| Formula | Space group | Functional | Result |
|---|---|---|---|
| Na3Li3Cr2F12 garnet | - | r2SCAN+U | distance to the next valence band of its spin 0.00 eV; distance to the valence top of the other spin 2.26 eV |
| Ca2CrNbO6 | Fm-3m | r2SCAN+U | distance to the next valence band of its spin 0.33 eV |